Computed values

Task: estimate the r²SCAN result for Ba3Sc2WO9 (P-3m1).
Answer: E(VB) − E(VB−1) 0.01 eV